Benchmark for orthorhombic KSCN

Density
- calculated, DFT-PBEsol: 1.968 g/cm³
- calculated, DFT (r2SCAN): 1.92 g/cm³
- calculated, hybrid DFT (HSE06): 1.84 g/cm³
- calculated, r2SCAN+rVV10: 2 g/cm³
- expt.: 1.89 g/cm³ (orthorhombic)
- expt.: 1.886 g/cm³ (orthorhombic, 287 K)